Task: estimate the r2SCAN meta-GGA result for an O atom (bonded to 3 Ga; 3.73 Å from the defect) at interstitial H (charge -1; as a hydroxyl; nearest metals Ga at 2.4 Å, Zn at 2.5 Å, Ga at 2.5 Å, Zn at 2.7 Å and Zn at 2.8 Å) in a-InGaZnO4 obtained at a quenching rate of 3 K ps⁻¹ (remark: such values missed their lab check; a learned potential made the glass; it may ionize in a larger cell; metals trap two of the electrons, and in HSE06 such forms are almost never as stable as charge +1; includes a lasting rearrangement of the glass).
Answer: quadrupole coupling C_Q of ¹⁷O 5.26 MHz and field-gradient asymmetry η 0.22